Calculated properties

formula	system	method	remark	result
polar orthorhombic (Pca21) HfO2 with Sc on 6.25% of the cation sites and F on 3.12% of the anion sites	stress-free, one quasi-random Hf30Sc2O62F2 cell, uniform polarization reversal through the tetragonal structure	r2SCAN+rVV10	not checked against measurements	ferroelectric switching barrier 88.1 meV per formula unit; E_reversed − E_initial (dopants fixed in place) 6.9 meV per formula unit; c-axis spontaneous polarization, half the polarization change on switching 51.2 μC cm⁻²
ZrO2, polar orthorhombic phase (Pca21)	(001) film at -3% biaxial strain, uniform polarization reversal with oxygen crossing the cation planes, through Pbcm	RPA@r2SCAN on r2SCAN+rVV10 geometries	not checked against measurements	ferroelectric switching barrier 137.0 meV per formula unit
polar orthorhombic (Pca21) ZrO2 with Al on 6.25% of the cation sites and compensating vacancies on 1.56% of the O sites	(001) film at -2% biaxial strain, one quasi-random Zr30Al2O63 cell, uniform polarization reversal through the tetragonal structure	DFT (LDA)	not checked against measurements	ferroelectric switching barrier 47.9 meV per formula unit; E_reversed − E_initial (dopants fixed in place) 44.5 meV per formula unit; c-axis spontaneous polarization, half the polarization change on switching 50.5 μC cm⁻²
zinc- and hafnium-codoped wurtzite GaN, with 25% and 25% of cation sites occupied, respectively	stress-free, one quasi-random Ga24Zn12Hf12N48 cell, uniform polarization reversal through the layered hexagonal structure	DFT-r2SCAN	not checked against measurements	ferroelectric switching barrier 201.1 meV per formula unit; E_reversed − E_initial (dopants fixed in place) -3.9 meV per formula unit; c-axis spontaneous polarization, half the polarization change on switching 116.0 μC cm⁻²
calcium-doped HfO2 in the polar Pca2_1 phase, Ca on 3.12% of cation sites with compensating V_O on 1.56% of O sites	(111) film at -2% biaxial strain, one quasi-random Hf31CaO63 cell, lowest unconstrained path found for polarization reversal in 32 formula units	HSE06 on r2SCAN+rVV10 geometries	not checked against measurements	ferroelectric switching barrier 27.3 meV per formula unit
polar orthorhombic (Pca21) ZrO2 with Y on 3.12% of the cation sites and F on 1.56% of the anion sites	stress-free, one quasi-random Zr31YO63F cell, uniform polarization reversal with oxygen crossing the cation planes, through Pbcm	DFT-r2SCAN	not checked against measurements	ferroelectric switching barrier 140.3 meV per formula unit; E_reversed − E_initial (dopants fixed in place) 0.0 meV per formula unit; c-axis spontaneous polarization, half the polarization change on switching 66.9 μC cm⁻²
wz-Ga0.75Sc0.25N with a cation-site Gd concentration of 16.7%	stress-free, one quasi-random Ga28Sc12Gd8N48 cell, uniform polarization reversal through the layered hexagonal structure	DFT (LDA)	not checked against measurements	ferroelectric switching barrier 159.5 meV per formula unit; E_reversed − E_initial (dopants fixed in place) -4.5 meV per formula unit
strontium- and zirconium-codoped wurtzite GaN, with 8.33% and 8.33% of cation sites occupied, respectively	stress-free, one quasi-random Ga40Sr4Zr4N48 cell, lowest unconstrained path found for polarization reversal in 48 formula units	HSE06 on r2SCAN+rVV10 geometries	not checked against measurements	ferroelectric switching barrier 84.9 meV per formula unit
zinc- and silicon-codoped wurtzite GaN, with 8.33% and 8.33% of cation sites occupied, respectively	stress-free, one quasi-random Ga40Zn4Si4N48 cell, uniform polarization reversal through the layered hexagonal structure	DFT-PBEsol	not checked against measurements	ferroelectric switching barrier 433.4 meV per formula unit; E_reversed − E_initial (dopants fixed in place) 0.6 meV per formula unit; c-axis spontaneous polarization, half the polarization change on switching 135.3 μC cm⁻²
magnesium- and titanium-codoped wurtzite AlN, with 8.33% and 8.33% of cation sites occupied, respectively	(0001) film at -3% biaxial strain, one quasi-random Al40Mg4Ti4N48 cell, lowest unconstrained path found for polarization reversal in 48 formula units	DFT-PBEsol	not checked against measurements	ferroelectric switching barrier 89.2 meV per formula unit
wurtzite AlN with Ca on 12.5% of the cation sites and Ge on 12.5% of the cation sites	stress-free, one quasi-random Al36Ca6Ge6N48 cell, lowest unconstrained path found for polarization reversal in 48 formula units	DFT (LDA)	not checked against measurements	ferroelectric switching barrier 67.8 meV per formula unit
wz-GaN with a cation-site Yb concentration of 8.33%	stress-free, one quasi-random Ga44Yb4N48 cell, lowest unconstrained path found for polarization reversal in 48 formula units	DFT-r2SCAN	not checked against measurements	ferroelectric switching barrier 98.1 meV per formula unit